Computed values

GGA-PBEsol gives a freestanding sheet of ordered GeS0.5Se0.5 (+2% biaxial strain in its plane) (remark: without LO-TO splitting) an ω_max(Γ) of 318 cm-1.